First-principles data

r²SCAN gives Cu3PtCo4O8 (R-3m) a mixing energy relative to PtCoO2 and CuCoO2 in the R-3m structure of 30.99 meV per atom.
OFR2 gives CuPt3Co4O8 (R-3m) (remark: doubtful: it includes the strain energy of another functional's geometry) a mixing energy relative to PtCoO2 and CuCoO2 in the R-3m structure of 9.478 meV per atom.